Computed values

Within HSE06 ΔSCF on r²SCAN+rVV10 geometries, a surface As atom (bonded to 3 Ga, and to Ti of the adsorbate; 0.3 Å below the adsorbate-free surface's top heavy atom) beside the adsorbed product of the step TiCl4 → TiCl3* + Cl* on bare GaAs(110) (coverage 0.74 per nm²) (remark: its lab check passed, but had no case like this; the product may have lower forms) is found to have an As 3d5/2 chemical shift referenced to the substrate's own As 3d5/2 line of 0.32 eV.